Simulation summary

crystal & system & theory & remark & result \\
\hline
In-site vacancy near the interface of Al$_{2}$O$_{3}$ atop In-terminated InP(001) & 3.5 Å into the InP from interface 1, the upper cation-terminated (001) face of InP against Al2O3, at a site bonded to 4 P, Fermi level at the VBM of InP, against tetragonal In & HSE06 hybrid DFT & one site in one model; a hybrid's energy for a metal is a doubtful reference; not checked against measurements & formation energy (q = -2) 5.78 eV; formation energy (q = -3) 6.86 eV \\
AlH(CH$_{3}$) on NiAl(110) (Al/Ni termination) precovered by 1,4-diisopropyl-1,4-diazabutadiene at 1.2 per nm² & 1.64 nm² cell, iPr-dad: 1,4-diisopropyl-1,4-diazabutadiene & optB88-vdW//rev-vdW-DF2 & the same calculation in rev-vdW-DF2 missed its lab check on clean surfaces & formation energy relative to Al(s) and CH$_{4}$(g) -0.58 eV \\
F diffusion along the Rh(111)/Ti-terminated TiN(111) coincidence interface & 16:13 supercell match, relative rotation 13.9°, with the strain (-0.4% and -0.4%) applied to TiN & RPBE & the same calculation in r2SCAN missed its lab check; an idealized interface & activation energy Q for diffusion parallel to [$\bar{1}$01], incl. any defect formation 1.69 eV; activation energy Q for diffusion parallel to [1$\bar{2}$1], incl. any defect formation 1.69 eV; activation energy difference relative to bulk diffusion, along the easiest direction -0.64 eV; activation energy in the easiest direction minus the bulk value, plus the segregation energy -2.67 eV \\
the reaction HfCp2(NH)Cl* → HfCp2(NH)* + Cl* on Hf/N-terminated HfN(100) & - & optB88-vdW//rev-vdW-DF2 & the same calculation in rev-vdW-DF2 missed its lab check & transition-state energy relative to the adsorbed reactant 0.12 eV \\